DFT results

| compound | symmetry | case | method | remark | result |
|---|---|---|---|---|---|
| an O vacancy in a stack of amorphous Al2O3 between TiN(001) electrodes | - | 5.3 Å from the electrode's outer plane at interface 2, in the amorphous Al2O3, at a site bonded to 3 Al, 8.6×10¹³ per cm² | LAK | one site in one model; unstable Bader basins | ΔN_Bader of the electrode due to the defect (positive for electrons gained) -0.03 |
| an adlayer of atomic H on Co/Si-terminated CoSi(100) | - | 1.17 nm² cell | optB88-vdW//rev-vdW-DF2 | not checked against measurements; lies above a mixture of thinner and denser layers in rev-vdW-DF2 | adsorbate formation energy averaged over the layer, 2.6 nm⁻², with the chemical potential set by H₂(g) -0.19 eV; adsorbate formation energy averaged over the layer, 5.1 nm⁻², with the chemical potential set by H₂(g) -0.19 eV |
| the reaction SiI3OC(CH3)(CHC(CH3)(O))* → acac* + SiI3* on Ru/Si-terminated CsCl-type RuSi(110) | - | acac: acetylacetonate | rev-vdW-DF2 | this method missed its lab check; a lower, chelated state may have been missed; it probably has a faster way to split; only an estimate, as no saddle converged | forward activation barrier from the adsorbed reactant 0.60 eV |
| C-segregated Ru(0001)/α-quartz SiO₂(0001) coincidence interface, O-terminated | - | one solute atom per 0.82 nm², matched at 13:4 surface cells, rotated by 13.9°, SiO2 strained by -0.9% and -0.9% | DFT (PBEsol) | not checked against measurements; an idealized interface, with no sites tried inside the SiO2 | solute binding energy at the most stable site relative to an interstitial site in bulk Ru, negative if bound -1.10 eV |
| amorphous SiO₂ structure of typical density obtained via bond-switching moves | - | one CO molecule, at one cell's bottleneck, in a ring of 7 Si and 7 O atoms, centred 2.18 Å from the nearest atom of the undisturbed glass, closest contact C to O 2.46 Å | PBE0-D3(BJ) on r²SCAN+rVV10 geometries | not checked against measurements; the glass is a bond-switching model | activation energy for permeation, from the gas phase to the top of the easiest path through the glass 1.02 eV; migration energy E_m (deepest site to the peak of the lowest-barrier path across the glass) 1.36 eV |
| WO₂F₂ adsorbate on the silicon-terminated (112) face of tetragonal-phase WSi₂ | - | - | r²SCAN+rVV10//rev-vdW-DF2 | the same calculation in rev-vdW-DF2 missed its lab check on binding energies | harmonic Gibbs free energy of adsorption at 10 Pa and 200 °C -2.04 eV; harmonic Gibbs free energy of adsorption at 10 Pa and 300 °C -1.75 eV; harmonic Gibbs free energy of adsorption at 10 Pa and 400 °C -1.47 eV |
| polar Pca2₁ phase of HfO₂ with 6.25 cat.% Al and compensating vacancies on 1.56% of O sites | - | (111) film at -1% biaxial strain, one quasi-random Hf30Al2O63 cell, uniform polarization reversal with oxygen crossing the cation planes, through Pbcm | HSE06 on r²SCAN+rVV10 geometries | not checked against measurements | barrier height for polarization switching 172.8 meV per formula unit |
| gas-phase ion-pair dissociation e⁻ + ZrI₂ → ZrI⁺ + I⁻ + e⁻ | - | - | PBE0-D3(BJ)//ωB97X-D3(BJ) | not checked against measurements | thermochemical onset at 0 K 7.37 eV |
| InI₂⁻ + F dissociation channel of electron attachment to an isolated InFI₂ molecule | - | - | CCSD(T)//ωB97X-D3(BJ) | not checked against measurements | thermochemical onset at 0 K 1.19 eV |
| Si2ON2 | Cmc21 | F on O's site | hybrid DFT (HSE06) | the carriers may be the host's own; the host's gap may be too narrow; this method missed its lab check | (1+/1-) defect level above the top of the valence band 3.88 eV; (1+/1-) defect level below the bottom of the conduction band 2.72 eV |
| oxygen interstitial near the heterointerface of an amorphous SiO₂ film on amorphous InGaZnO₄ | - | 1.6 Å into the amorphous SiO2 from interface 2, bonded to 2 O at charge +2, bonded to 2 Si at charge -2, Fermi level at the VBM of amorphous InGaZnO4, against O2 molecules | DFT (r2SCAN) | one site in one model; its depth differs with its charge; not checked against measurements | formation energy (q = +1) 2.55 eV |
| oxygen vacancy in amorphous In–Zn–O (In:Zn = 5:1) | - | 174-atom sample no. 1 | DD-PBE0 + transition-state theory with r²SCAN prefactors | a learned potential made the glass; not checked against measurements | log₁₀ D_q (cm² s⁻¹), q = +2, at 100 °C -18.2; log₁₀ D_q (cm² s⁻¹), q = +2, at 200 °C -14.7; log₁₀ D_q (cm² s⁻¹), q = +2, at 300 °C -12.4; log₁₀ D_q (cm² s⁻¹), q = +2, at 400 °C -10.9 |
| magnesium interstitial in amorphous TaN | - | relaxed from the largest voids, mean over sites | DFT (r2SCAN) | a learned potential made the glass | atoms-in-molecules (AIM) charge on Mg at the saddle of the easiest diffusion jump 1.67 e; V_B(Mg) at the TS of the lowest-E_a hop 5.2 Å³; magnetic moment of Mg at the easiest hop's saddle 0.0 μ_B; d_min(Mg–X), X = any atom, at the lowest-energy-barrier saddle point 1.97 Å |
| 4H-SiC (P63mc) with a substitutional Te concentration of 1.3×10²¹/cm³ (2.78% of Si lattice sites) | - | periodic array of neutral dopants, site beside 4 C (quasi-cubic), at the undoped r2SCAN lattice, third-lowest competing form, site symmetry 3m | DFT (r2SCAN) | not checked against measurements | energy relative to the preferred form with site symmetry m 0.30 eV; average bond length around Te 2.122 Å; smallest interatomic separation between Te and its nearest neighbors (NN) 2.121 Å; longest Te nearest-neighbor bond length 2.123 Å; displacement of the Te atom from its ideal lattice site 0.01 Å |
| free-standing (110) slab of tetragonal (P42/nmc) ZrO₂ with 6 cation layers | - | indexed on a 3.6 × 3.6 × 5.2 Å cell, 2×1 cell, bare, held to its symmetry | r²SCAN+rVV10 | not checked against measurements | E(parent bulk) − E(monoclinic P21/c bulk) 60.9 meV per cation |
| otherwise hydrogen-terminated silicon (001)-(2×1) with one gallium atom just below the adsorption site | - | reaction SiH2Cl2(g) → SiH2Cl* + Cl* (dissociative adsorption) at the two atoms of one dimer (bare Si and bare Si), 2.36 nm² cell | r²SCAN+rVV10 | this method missed its lab check on barriers | E_a (relative to the adsorbed state) 0.42 eV; saddle-point energy relative to the separated reactants 0.03 eV; E_a,rev 1.71 eV; effective energy barrier (largest climb from any state to any later state on the path) 0.42 eV |
| amorphous ternary oxide containing indium and zinc in a mole ratio of 1 to 1 | - | Zn atom (with a share of the trapped electrons; neighbours O at 2.02, 2.02 and 2.05 Å; nearest metal In at 2.71 Å; 1.7 Å from the defect) at an O vacancy (charge 0; the missing O was bonded to 2 In and 3 Zn; nearest metals Zn at 1.7 Å, In at 2.0 Å, Zn at 2.2 Å, Zn at 2.6 Å and In at 2.6 Å) | LAK on r²SCAN geometries | such values missed their lab check; a learned potential made the glass | ⁶⁷Zn quadrupolar coupling constant C_Q 15.1 MHz; EFG asymmetry parameter η 0.62 |
| CH₃CCH₃(ads) → CH₃CCH₂(ads) + H(ads) on Al-terminated Al₃Ti(110) | - | - | rev-vdW-DF2 | - | C-H bond length in the transition state (breaking bond) 1.56 Å; absolute value of the transition-state imaginary frequency, frozen slab 1177 cm^-1; net adsorbate charge at the transition state from Bader analysis -1.54 e; zero-point energy correction to the forward activation energy -0.17 eV |
| elementary step MoO₂Br* + * → MoOBr* + O* on Mo(321) | - | - | rev-vdW-DF2 | this method missed its lab check; no saddle was found on the path | energy barrier of the proposed pathway from the adsorbed reactant 0.56 eV |
| amorphous HfO₂ with 6.7 OH per 100 Å² of surface | - | reaction [C5H7O2]* + HfCp2Me2 → Me* + [C5H7O2]Hf(C5H5)2Me* (HfCp2Me2 = bis(cyclopentadienyl)dimethylhafnium) at a full inhibitor layer of acetylacetone (enol) (bound by Hacac + OH* → C5H7O2* + H2O; 3.3 per nm²), less one molecule per cell,, 1.19 nm² cell, gas at 10 Pa | transition-state theory on rev-vdW-DF2//r²SCAN+rVV10 | not checked against measurements; a product has no bond to the surface, and might desorb; an unconfirmed saddle; one patch of a glass that a learned potential made; the product can fall back, so it assumes a further step that takes 1 s; with estimated vibrations | base-10 logarithm of the per-site net rate in s⁻¹ at 150 °C, assuming no competing reactions -17.6; base-10 logarithm of the per-site net rate in s⁻¹ at 250 °C, assuming no competing reactions -17.3; base-10 logarithm of the per-site net rate in s⁻¹ at 350 °C, assuming no competing reactions -17.0 |
| gas-phase EI fragmentation pathway CoI(CO) + e⁻ → [CoI]⁺ + CO + 2e⁻ | - | - | CCSD(T)//ωB97X-D3(BJ) | not checked against measurements | thermochemical onset at 0 K 10.14 eV |
| second transition state in the aqueous cleavage of the Si-Si bond of Si(OH)3-SiH3 (a cluster model of silicon) by H3PO4 | - | 3 further explicit waters, etchant at 1 mol/L, associative path; at this point: Si-Si breaks and 3 H transfers | B3LYP-D4/C-PCM | - | r(Si–Si_leaving) 3.339 Å; imaginary frequency (absolute value) 72 cm^-1 |
| gas-phase dissociation Sn(O)Me2⁻ → Sn(O)Me⁻ + CH3 | - | - | ωB97M-V//ωB97X-D3(BJ) | not checked against measurements | E_diss at 0 K 1.32 eV |
| germanium dangling bond with two Si back-bonds and one Ge back-bond near the SiO₂/Si₀.₅Ge₀.₅(001) interface, Si₀.₅Ge₀.₅ relaxed | - | 1.4 Å into the Si0.5Ge0.5 from interface 1 | hybrid DFT (HSE06) | one site in one model; this method failed its lab check on Si and SiC | thermodynamic charge transition level ε(+1/0) referenced to the Si₀.₅Ge₀.₅ valence band maximum 0.03 eV; thermodynamic charge transition level ε(0/-1) referenced to the Si₀.₅Ge₀.₅ valence band maximum 0.61 eV |